Calculated properties

Calculations on neutral Oᵢ in ordered W₀.₇₅Mo₀.₂₅Si₂ in Cmmm, no. 65 (24-atom supercell) with DFT (PBEsol) yield a density of states within about 0.4 eV of the Fermi energy of 0.168 states/eV per atom.
With DFT (PBEsol), we obtain for the (010) facet of As1 Sc3 Te3 in P2₁/m, no. 11 (t_film = 7.9 Å) a VBM depth below vacuum of 4.92 eV.